tetragonal Cu2MgTiS4 (I-42m) was studied in r²SCAN, where its in-plane (ab) hole effective mass equals 2.1 m0 and its c-axis hole effective mass equals 1.7 m0.
Within r2SCAN+rVV10, K2NaInAs2 (Ibam) is found to have a hole effective mass along [100] of 0.60 m0 and a c-axis hole effective mass of 1.3 m0.
Within r2SCAN+rVV10, monoclinic Y(OH)2I (P21/m) is found to have a hole mass along the b-axis of 0.25 m0, a hole effective mass at 8° from the a axis of 1.9 m0 and a mh* (8° from c*) of 5.4 m0.
monoclinic CeSnBr6 (C2/m) was studied in r2SCAN+rVV10, where its mh* along [101] equals 0.67 m0, its mh* along [10−1] equals 1.2 m0 and its hole mass along the b-axis equals 8.0 m0.
tetragonal Fr2TlNbO4 (I-4) was studied in r²SCAN, where its in-plane (ab) hole effective mass equals 5.3 m0 and its c-axis hole effective mass equals 9.0 m0.
monoclinic Ca2Ag2IrO6 (C2/m) was studied in r²SCAN, where its effective mass of holes in a direction inclined at 17° to [101] equals 2.2 m0, its hole mass along the b-axis equals 3.1 m0 and its effective mass of holes in a direction inclined at 12° to [10−1] equals 3.7 m0.
Within r²SCAN, La2PdInO6 (P21/c) is found to have a hole mass along the b-axis of 8.3 m0, a hole effective mass along [100] of 9.6 m0 and a hole effective mass mh* normal to the (001) plane of 24 m0.
Within r2SCAN+U+rVV10, CsCrCl3 (C2/c) is found to have a hole effective mass at 4° from the a axis of 13 m0.
Within r²SCAN, rhombohedral Na2BaP2O7 (R32) is found to have an in-plane (ab) hole effective mass of 7.8 m0 and a c-axis hole effective mass of 23 m0.
Within r2SCAN+U, Ca2VO4 (Pbam) is found to have a c-axis hole effective mass of 1.1 m0 and a hole effective mass along [100] of 4.7 m0.
Within r²SCAN, monoclinic SrNb2O6 (C2/m) is found to have a mh* (4° from c*) of 1.5 m0, a hole effective mass at 4° from the a axis of 2.0 m0 and a hole mass along the b-axis of 11 m0.
Ho3AuO6 (P-1) was studied in r²SCAN, where its effective mass of holes in a direction inclined at 27° to [01−1] equals 1.5 m0, its effective mass of holes in a direction inclined at 18° to [1−1−1] equals 2.0 m0 and its hole effective mass at 15° from the a axis equals 4.3 m0.
Within r2SCAN+rVV10, monoclinic Cs3Al2As3 (P21/m) is found to have a hole mass along the b-axis of 0.96 m0, a hole eff. mass (2° from c) of 0.97 m0 and a mh* (2° from a*) of 13 m0.
Within r²SCAN, rhombohedral Na4CdU3N8 (R-3m) is found to have an in-plane (ab) hole effective mass of 0.99 m0 and a c-axis hole effective mass of 7.4 m0.
monoclinic Ba5Mo2O10 (Cc) was studied in r2SCAN+U, where its hole effective mass along [100] equals 12 m0 and its hole mass along the b-axis equals 18 m0.
monoclinic C4H8N2NiO6 (P21/c) was studied in r2SCAN+U+rVV10, where its hole eff. mass (13° from c) equals 7.4 m0, its hole mass along the b-axis equals 22 m0 and its mh* (13° from a*) equals 34 m0.